Calculated properties

## splitting of CCHCHC* into CHCHC* + C* on Si-terminated MoSi2(10-11) (hexagonal phase)
rev-vdW-DF2 results
remark: not checked against measurements
reaction energy for separately adsorbed reactants and products: -0.16 eV

## α-In2Se3-type monolayer AlGaTe3 (Te-Al-Te-Ga-Te, bottom to top), vs. polar structure (tetrahedral metal below), AbCaB phase with octahedral metals and centred middle anion, lattice fixed to that of the polar structure
r2SCAN meta-GGA results
remark: not checked against measurements; the gap closes away from the polar form, so it's sensitive to the k-mesh; the polar form is unstable
energy relative to the polar form: 271.90 meV per 5-atom cell

## hydroxylated α-Al2O3(0001), with 15.3 bridging OH per nm², band of the rock of CH3 bonded to N (mixed with the antisymmetric deformation of CH3 bonded to N; the highest in wavenumber of 3 such; one mode per cell) at the reacting site before the step O-H* + O-SiMe2(NMe2)* → (O)2SiMe2* + HNMe2 (earlier: SiMe2(NMe2)2 binds at O-H and loses NMe2 as HNMe2), 1.4 nm² cell
r²SCAN+rVV10 results
remark: such values missed their lab check in r2SCAN+rVV10
ν̃_harm: 1292 1/cm
harmonic freq. (deuterated, H → D): 1194 1/cm

## β-Ga2O3 (010), clean surface, reaction Ga* + 3 Hdmae(g) → Ga vacancy holding 3 H + Ga(dmae)3(g) (dmae = 2-dimethylaminoethoxide) at a top Ga atom (originally bonded to 3 O), A = 1.37 nm² per surface cell
rev-vdW-DF2//r²SCAN+rVV10 results
remark: r2SCAN+rVV10 missed its lab check on which materials etch; the surface is metastable, as it has a lower form
total reaction energy per atom removed: -3.23 eV

## reaction Rh(cod)(Cp)* → Rh(cod)* + (Cp)* on Rh(111) precovered with 7.6 O per nm², 1.57 nm² cell, cod: 1,5-cyclooctadiene
harmonic transition-state theory on optB88-vdW//rev-vdW-DF2 results
remark: the same calculation in rev-vdW-DF2 missed its lab check on clean surfaces' barriers; the layer rearranges into a higher form than its reference, and a lower one may exist; the layer has a lower arrangement that the search missed; the search may have missed a lower arrangement of the layer; the path may rise further; only an estimate, as no saddle converged; may be too fast, as any rise to the separated fragments isn't counted
log10(k1/s⁻¹), forward step, T = 200 °C: 4.2
log10(k1/s⁻¹), forward step, T = 300 °C: 5.8
log10(k1/s⁻¹), forward step, T = 400 °C: 6.9

## (101)-oriented alpha-cristobalite SiO2 with 4.9 Q3 Si-OH surface sites per nm², band of the Si-O stretch of OH bonded to Si (mixed with the motion of the slab's own bonds; the higher in wavenumber of 2 such; 2 modes per cell) at the reacting site before the step O-HfCl3* + HCOOH → O-HfCl2(O2CH)* + HCl (earlier: HfCl4 binds at O-H and loses Cl as HCl), A_cell = 1.6 nm²
DFT (PBEsol) results
remark: such values missed their lab check in r2SCAN+rVV10
intensity-weighted band centre (harmonic): 970 1/cm

## isolated Nb adatom at a close-packed step edge of W(110)
transition-state theory on PBEsol with r²SCAN+rVV10's prefactor results
remark: the same calculation in r2SCAN+rVV10 missed its lab check on barriers
step-edge diffusion hop rate per path along the lower side of the step at 25 °C: 2.9 s⁻¹
step-edge diffusion hop rate per path along the lower side of the step at 100 °C: 730 s⁻¹
step-edge diffusion hop rate per path along the lower side of the step at 250 °C: 410000 s⁻¹
step-edge diffusion hop rate per path along the lower side of the step at 400 °C: 1.4e+07 s⁻¹

## Sb_2 cluster on the hydroxylated (-111) surface of monoclinic HfO2 with 2.3 nm⁻² terminal OH and 2.3 nm⁻² bridging OH, putative global minimum, unreacted with the surface
DFT (PBEsol) results
remark: the same calculation in r2SCAN+rVV10 missed its lab check
energy per atom to break the cluster up completely into isolated adatoms on the surface: 1.26 eV
E_(N−1) + E1 − EN (adsorbed clusters and isolated adatom): 2.51 eV
average binding energy per atom of the supported cluster, free-atom reference (positive = bound): 2.16 eV

## 4H-silicon carbide, Al_Si–Va_Si pair, hk configuration on Si sites, total magnetic moment 3 μ_B for q = -2 and 2 μ_B for q = -3
r2SCAN meta-GGA results
remark: the spin is unsure; the pair isn't bound at some charges; such barriers missed their lab check, and real ones can be far lower
classical electron trapping barrier from configuration-coordinate potential energy curves, defect charge -2 before capture: 0.00 eV
Marcus barrier for electron capture in charge state -2: 0.00 eV

## amorphous indium-zinc oxide (2:1 In:Zn), In atom (bonded to 5 O; 3.14 Å from the defect) at interstitial H (charge -1; as a hydroxyl; nearest metals Zn at 2.4 Å, In at 2.8 Å, In at 2.9 Å, In at 3.0 Å and In at 3.1 Å)
LAK on r²SCAN geometries results
remark: such values missed their lab check, which had only other elements; a learned potential made the glass; metals trap two of the electrons, and in HSE06 such forms are almost never as stable as charge +1
¹¹⁵In quadrupole coupling C_Q (eQV_zz/h): -253 MHz

## HfSiO4 in the amorphous state, reaction Si-O + CH3OH → Si-OCH3 + H-O of one molecule with one Si-O bond, a single Si–O bond of 1.62 Å picked for a low-lying TS, where the attacked Si has 4 O neighbours and the leaving O has 1 Si and 2 Hf, inclined at 93° and 171° to the bond, in the reacted structure
r²SCAN+rVV10 results
remark: a learned potential made the glass; other bonds change too; the attacked bond doesn't fully break
net charge on the attacked Si by Bader partitioning: 3.24 e
Bader charge on the leaving O atom: -1.46 e
Bader charge of the oxygen from the molecule: -1.28 e
AIM charge on the hydrogen atom being transferred: 0.67 e

## bare Cu(111), band of the Mo-Cl stretch of Cl bonded to Mo (one mode per cell) at the reacting site after the step MoO2Cl2 → MoO2Cl* + Cl*, 0.9 nm² cell
r²SCAN+rVV10 results
remark: not checked against measurements; the product may have lower forms
IR intensity per cell with the field normal to the surface: 33 km/mol

## the aqueous cleavage of the Ti-N bond of TiF3-NH2 (a cluster model of the oxidised surface of a nitride of Ti) by F⁻, 3 further explicit waters, etchant at 1 mol/L, a path on which the metal first binds the new group
LC-ωPBE-D3(BJ)/SMD//B3LYP-D4 results
remark: this method missed its lab check; the change with temperature is unreliable; the metal has fewer neighbors than in many solids, so may react far more easily than its film; the metal may hold too few waters; ωB97M-V's barriers on metals are below measured ones
log10 of the Eyring rate constant per bond (s⁻¹) at 80 °C and 1 M etchant: 6.8

## N,Cl-codoped polar orthorhombic ZrO2 (Pca2_1) with N on 1.56% and Cl on 1.56% of the anion sites, unstressed Zr32O62NCl supercell, single-domain, long axis labelled 1, positive 3 along the polarization relative to the fluorite parent phase
DFT (PBEsol) results
remark: not checked against measurements
C11: 360 GPa
C22: 365 GPa
C33: 355 GPa
C23: 122 GPa
C13: 107 GPa
C12: 142 GPa

## β-ZrF4(-111) surface, ligand transfer F* + Zn(CH3)2 → CH3* + ZnF(CH3), which hands CH3 to a top Zr atom (originally bonded to 6 F), A = 1.80 nm² per surface cell
HSE06-D3(BJ)//r²SCAN+rVV10 results
remark: not checked against measurements
binding energy of the reactant on the surface before reaction (negative if bound): -0.58 eV
net reaction energy including product desorption, relative to the separated reactants: 1.31 eV
reaction energy with products still adsorbed, relative to the separated reactants: 0.17 eV
product desorption energy: 1.14 eV

## the product complex of the gas-phase abstraction Al(CH3CH(CH3)O)(CH3)2 + CF3 → Al(CH3CH(CH2)O)(CH3)2 + CHF3, doublet
r²SCAN-D4//ωB97X-D3(BJ) results
remark: not checked against measurements
H − H(separated reactants) at 298 K: -37.2 kJ mol⁻¹

## an As dangling bond (backed by three Ga) with O in place of the As near the interface of HfO2 on GaAs(110), 1.1 Å into the GaAs from interface 2, the lower (110) face of GaAs against HfO2
HSE06 hybrid DFT results
remark: one site in one model; includes a wider rearrangement of the stack; not checked against measurements
passivation reaction energy (negative if exothermic) exchanging atoms with O2 molecules and grey As (Fermi level at mid-gap of GaAs): -2.26 eV

## CH3OH* → CH2OH* + H* on Ir(111) precovered with 2.9 CH2CHCH2/nm², lateral cell area: 1.03 nm²
rev-vdW-DF2 results
remark: not checked against measurements
reaction energy for separately adsorbed reactants and products: -0.11 eV

## (2×1) O overlayer of 0.5 ML coverage on Mo(110), O in threefold hollows, one impact of a neutral 25 eV Xe atom, θ = 0°, aim point 0.1 Å from the topmost Mo atom, impact parameters 1.77 Å to O at 1.1 Å above the top and 1.78 Å to O at 1.1 Å above the top, T = 0 K, depth positive below the host's topmost atom and negative above
r²SCAN molecular dynamics results
remark: one trajectory, not a mean
instantaneous slab kinetic energy (t = 1.3 fs): 0.00 eV
instantaneous slab kinetic energy (t = 11.6 fs): 0.00 eV
instantaneous slab kinetic energy (t = 22.3 fs): 0.01 eV
instantaneous slab kinetic energy (t = 33.3 fs): 0.23 eV
instantaneous slab kinetic energy (t = 45.2 fs): 1.30 eV
instantaneous slab kinetic energy (t = 51 fs): 3.98 eV

## titanium (Ti) (P6_3/mmc, hexagonal), Pd_i diffusion
r2SCAN meta-GGA results
remark: this method missed its lab check; a lower path may be missing
highest saddle-point energy relative to the substitutional solute: 2.42 eV

## [Ca(C2H7O7P2)(H2O)5]+ (solvent: water), distorted pentagonal bipyramidal, singlet, ligand bound by 2 phosphoryl O, protonated at alcohol O and phosphoryl O ×3; ligand, in any protonation state: 1-hydroxyethane-1,1-diphosphonate
ωB97M-V/SMD//B3LYP-D4 with no outer waters results
Wiberg bond index between Ca and the ligand's phosphoryl O: 0.07
Ca–OH₂ bond order (Wiberg): 0.06

## N vacancy close to the Si3N4/GaN interface for the two polar orientations of GaN, 1.5 Å into amorphous Si3N4 from interface 1 (Ga face, (0001), of GaN)
HISS results
remark: one site in one model; a metastable level in HSE06; the defect moves or rebonds away from this site; the same calculation in HSE06 missed its lab check
Et − Ev (+1/0), GaN: 3.07 eV
Et − Ev (0/-1), GaN: 2.37 eV

## amorphous indium-zinc oxide (1:5 In:Zn), O atom (bonded to 3 Zn; 3.21 Å from the defect) at an O vacancy (charge 0; the missing O was bonded to 4 Zn; nearest metals Zn at 1.6 Å, Zn at 1.7 Å, Zn at 1.8 Å, Zn at 2.0 Å and Zn at 3.4 Å)
HSE06 on r²SCAN geometries results
remark: such values missed their lab check; a learned potential made the glass
¹⁷O quadrupolar coupling constant C_Q: 4.80 MHz

## Mo3Al (Pm-3n, cubic), indium diffusion by exchange with a vacancy, on the Mo sublattice, in a pair with one Mo vacancy
optB86b-vdW on r²SCAN geometries results
remark: not checked against measurements
binding energy of the solute–vacancy pair (positive values mean binding): 1.62 eV

## gallium phosphide (GaP), S_P–Va_Ga pair, charge -1, spin 1/2, about Cs symmetry, nucleus: P with 4 Ga at 2.36 to 2.38 Å, 3.95 Å from the atom with the most spin, mean of 2 alike
r²SCAN on HSE06 geometries results
remark: the isotropic part lacks core polarization
A_iso(³¹P): 21.5 MHz
³¹P anisotropic hyperfine coupling constant b (A∥ = a + 2b): 9.63 MHz

## undercoordinated Si atom with three C neighbours near the interface of 4H-SiC/SiO2 on the polar faces of the 4H-SiC, 0.8 Å into the 4H-SiC from interface 1, the Si face, (0001), of 4H-SiC against SiO2, total charge -1, reaction: Si-H → bare Si + H in a nearby bond
HISS results
remark: one path at one site in one model; more than one step, with one saddle converged; the same calculation in HSE06 missed its lab check
energy of the transition state relative to the neutral passivated site alone and an electron at the conduction edge of 4H-SiC: 3.94 eV

## bare tetragonal SrTiO3(001), TiO2-ended, ordered monolayer of the alcohol C4H10O (R-OH → RO* + H*, R = butyl, H* on a surface anion)
optB88-vdW on rev-vdW-DF2 geometries results
remark: not checked against measurements; a small difference, which magnifies errors; at one density or more, protons moved, so the layer isn't quite the equation's product
grafting energy per additional molecule between grafting densities of 3.30 and 4.95 nm⁻² (negative = favourable): -1.5 eV

## [Y(C2H6O7P2)(H2O)7]+ (solvent: water), capped square antiprismatic, singlet, ligand bound by 2 phosphoryl O, protonated at alcohol O and phosphoryl O ×2; ligand, in any protonation state: 1-hydroxyethane-1,1-diphosphonate
ωB97M-V/SMD//B3LYP-D4 with no outer waters results
Y IAO atomic charge: 1.39 e
ligand IAO charge, 1-hydroxyethane-1,1-diphosphonate: -1.31 e
⟨q_IAO⟩ of the H₂O ligands: 0.13 e
max q_IAO(H): 0.437 e

## isolated Mn adatom at a close-packed step edge of Ta(110)
r²SCAN+rVV10 results
remark: this method missed its lab check on metal adatoms; functionals disagree on its spin; the slab's magnetism may be an artefact
ΔE_ads at the bottom of the step, from the free atom (negative for exothermic adsorption): -3.921 eV

## clean (2×2)-reconstructed InAs(111)B surface, reaction In(CH3)3(g) → In(CH3)2* + CH3* (dissociative adsorption) at two atoms of one trimer (bare As and bare As), lateral cell area of 1.92 nm²
RPBE//r²SCAN+rVV10 results
remark: not checked against measurements
pre-reaction adsorption energy, negative when bound: 0.29 eV
reaction energy for the lowest-energy site found, from separated reactants to product: -0.14 eV

## aluminum nitride (AlN), Be_Al–Ge_Al pair, charge +1, spin 1/2, about C1 symmetry, nucleus: Al with 4 N at 1.87 to 1.90 Å, 1.89 Å from the atom with the most spin
PBEsol on HSE06 geometries results
remark: the isotropic part lacks core polarization
isotropic hyperfine parameter a for ²⁷Al: -20.7 MHz
b(²⁷Al) = (A∥ − A_iso)/2: 0.74 MHz

## Au(100) surface carrying 5.9 adsorbed sulfur atoms per nm², with no termination before adsorption, removal of one surface atom as Au(g), A = 1.34 nm² per surface cell
RPBE//r²SCAN+rVV10 results
remark: not checked against measurements; a rebuilt layer, which a real surface needn't reach; an upper bound
energy required for removal at the least strongly held site found, any ligands being taken from the surface: 3.04 eV